diamond-cubic Ge (space group No. 227), Al$_{\mathrm{i}}$ center, charge +1, no free-carrier scattering, 1e20 defects/cm³; PBEsol (partly with r²SCAN force constants) + T-matrix and Boltzmann transport (remark: the same calculation in r2SCAN missed its lab check on dopants that give free carriers; from a small supercell, whose images affect the defect strongly; the host's gap nearly or wholly closes in this functional); phonon thermal conductivity k$_{ph}$ at 300 K for a Casimir length of 20 nm: 5.52 W/mK; phonon thermal conductivity k$_{ph}$ at 300 K for a Casimir length of 100 nm: 10.3 W/mK; phonon thermal conductivity k$_{ph}$ at 300 K for a Casimir length of 1000 nm: 18.7 W/mK
4H-SiC (space group P63mc), Sc on C's site, 4H polytype, hexagonal (h) C site, charge +1, Sc relaxed off the site, like an interstitial beside a vacancy, no free-carrier scattering, averaged over directions; PBEsol (partly with r²SCAN force constants) + T-matrix and Boltzmann transport (remark: the same calculation in r2SCAN missed its lab check on dopants that give free carriers; the defect's scattering is probably a little low; from a small supercell, whose images affect the defect strongly); lattice thermal conductivity κ$_{L}$ (300 K, 1e17 defects/cm³): 424 W/mK; lattice thermal conductivity (LTC) with 1 × 10^18 defects/cm^3 at T = 300 K: 409 W/mK; lattice thermal conductivity at 300 K for a defect concentration of 1 × 10¹⁹ cm⁻³: 321 W/mK; κ$_{L}$ at 300 K with 1 × 10²⁰ defects/cm³: 164 W/mK
ZnInGaO$_{4}$ (space group No. 160), vanadium incorporated on the Zn sublattice, ordered model, charge +3, no free-carrier scattering, 1e20 defects/cm³, averaged over directions; r²SCAN + T-matrix and Boltzmann transport (remark: this method missed its lab check on dopants that give free carriers; the defect's scattering is probably a little low; the real, disordered material conducts heat much less well); LTC at 300 K with the defect modelled solely by changes in interatomic force constants: 17.1 W/mK
wurtzite GaN, Pb$_{\mathrm{Ga}}$ center, charge +1, no free-carrier scattering, 1e20 defects/cm³, averaged over directions; PBEsol (partly with r²SCAN force constants) + T-matrix and Boltzmann transport (remark: the same calculation in r2SCAN missed its lab check on dopants that give free carriers; the defect's scattering is probably a little low; from a small supercell, whose images affect the defect strongly); LTC at 300 K with the defect modelled solely by changes in interatomic force constants: 176 W/mK